Computed values

compound; space group; case; theory; computed largest energy gap near the Fermi level [eV]; computed energy gap between occupied and unoccupied states [eV]
InGa₇AsP₇; No. 6; pair in the far arrangement; GW (G0W0 from r2SCAN); 2.115; 2.115